First-principles data

According to rev-vdW-DF2, one Br atom filling a single Si vacancy 3.4 Å beneath the Si/Ti-terminated (210) facet of TiSi (unit-cell axes b < c < a) (remark: this method missed its lab check on pure metals) has a substitution energy (Br taken from gaseous HBr minus ½ H2, Si returned to solid Si) of 2.71 eV and a segregation energy (from the like site 5.0 Å deep, negative if this site is favored) of -0.16 eV.
At the RPBE on rescaled rev-vdW-DF2 geometries level, Rh in place of one Cu atom 2.5 Å below the Cu(110) surface (remark: the same calculation in rev-vdW-DF2 missed its lab check on pure metals) shows a substitution energy (Rh taken from solid Rh, Cu returned to solid Cu) of 0.09 eV and a segregation energy (from the like site 3.7 Å deep, negative if this site is favored) of 0.17 eV.